First-principles data

| crystal | symmetry | case | theory | remark | result | measured |
|---|---|---|---|---|---|---|
| Nb3WS7Te | Pm | +1.2% biaxial strain parallel to (001) | v2-sregTM | - | density of states within about 0.4 eV of the Fermi level 0.576 states/eV per atom | - |
| InCu6Y6Ge2 | C2/m | under an applied pressure of 15 GPa | HSE06 | - | theoretical band gap 0.00 eV | - |
| Hf4Se | Pm-3m | - | SCAN+rVV10 | - | theoretical band gap 0.00 eV | - |
| Al5SiS4 | I4/m | under an applied pressure of 4 GPa | PBEsol | - | change in volume -4.394 % | - |
| ordered W0.5Mo0.5O3 | R3m | - | vdW-DF-C09 | - | electron effective mass 0.84 m_e | - |
| Bi2O2Se (bismuth oxyselenide) | I4/mmm | - | LDA | - | theoretical band gap 0.48 eV | - |
| Rn | Fm-3m | - | LDA | - | theoretical band gap 4.68 eV | - |
| Ni8Bi2P | Immm | - | PET-OMat-S (machine-learned potential) | - | lowest optical phonon at the zone centre (negative if imaginary) 61.63 cm⁻¹ | - |
| RuCeSbO | P4/nmm | - | MACE-MPA-0 (machine-learned potential) | without LO-TO splitting | highest zone-center phonon 317 cm-1 | - |
| Fe14MnSi | Cmmm | ε_[100] = +0.75%, uniaxial | PBEsol | - | theoretical band gap 0.00 eV | - |
| AgYBa2O4 | P4/mmm | - | PBEsol | without LO-TO splitting | highest zone-center phonon 642 cm-1 | - |
| BeHg3S2Se2 | Cmm2 | - | PET-MAD-S 1.6 (machine-learned potential) | - | formation energy -0.43 eV/atom | - |
| CuMn2InS4 | I-42m | on the lattice of CuMn2InSe4 | r2SCAN | - | electron effective mass 0.26 m_e | - |
| Sn4AuAg2 | C2/m | - | PBEsol | - | bulk modulus 73 GPa | - |
| AlCsTe2 | Immm | under an applied pressure of 6 GPa | HSE06 | - | theoretical band gap 1.83 eV | - |
| Ru3Ni2Al5 | P2/m | +1.5% biaxial strain in the (001) plane | MACE-MPA-0 (machine-learned potential) | - | volume 13.3 Å³/atom | - |
| RbBrCl2 | R-3m | +1% biaxial strain parallel to (0001) | LDA | - | volume 27.7 Å³/atom | - |
| In9Ir2Sr | P6/mmm | +1.2% biaxial strain parallel to (11-20) | r2SCAN | - | density of states within about 0.4 eV of the Fermi level 0.253 states/eV per atom; energy relative to the unstrained cell 2.163 meV/atom; mean in-plane stress, positive in tension 1.184 GPa | - |
| YGaN2 | P3m1 | at 3 GPa | r2SCAN | - | electron effective mass 0.16 m_e | - |
| Al2Co2Si | P-3m1 | - | MACE-MPA-0 (machine-learned potential) | - | formation energy -0.54 eV/atom | - |
| B1 lead selenide | - | under an applied pressure of 2 GPa | TPSS | - | theoretical smallest direct gap 0.300 eV | PbSe (rocksalt, Fm-3m) at ambient pressure: smallest direct gap = 0.29 eV (300 K) |
| Mg2CdZnO4 | P3m1 | - | optPBE-vdW | - | hole mass (harmonic mean over directions) 1.034 m_e | - |
| Lu2Pb2O5 | P4/mmm | - | HISS+SOC | - | theoretical smallest direct gap 1.318 eV; hole mass (harmonic mean over directions) 0.669 m_e | - |
| ordered Zr0.2Ti0.8Se2 | P-3m1 | - | HISS | doubtful | theoretical band gap 0.47 eV | - |